{"compound": "SnAs", "space_group": "C2/m", "method": "r2SCAN+rVV10", "D_calc [g/cc]": 5.76, "signed distance to the hull of all other phases (positive above) [meV atom⁻¹]": 11, "cohesive energy (E_coh) [eV per atom]": 3.35}
{"compound": "Cu2In2Te3I2 (10-1)", "space_group": "C2, #5", "method": "r2SCAN+rVV10", "ionization potential [eV]": 5.2}
{"compound": "SiO2 (201)", "space_group": "Cc, #9", "method": "DFT (r2SCAN)", "remark": "may be polar", "surface formation energy [J/m2]": 1.8, "experiment": "SiO2 (amorphous): mean surface energy 0.27 J/m² (surface enthalpy)"}
{"compound": "RbGe3As3", "space_group": "Pnma, #62", "method": "DFT (r2SCAN)", "net magnetic moment μ [μ_B/atom]": 0.0}
{"compound": "CdTe3", "space_group": "Im-3m, #229", "method": "DFT (r2SCAN)", "calculated band gap Eg [eV]": 0.0}
{"compound": "Be4Sn2O7", "space_group": "P63mc", "method": "DFT (r2SCAN)", "D_calc [g/cc]": 5.32, "cohesive energy (E_coh) [eV per atom]": 5.61}
{"compound": "Pt2Au", "space_group": "P63/mmc", "method": "DFT (r2SCAN)", "calculated band gap Eg [eV]": 0.0}
{"compound": "CsRb2TlRe4Te10", "space_group": "R3", "method": "r2SCAN+rVV10", "shear modulus [GPa]": 9, "Young's modulus E [GPa]": 24}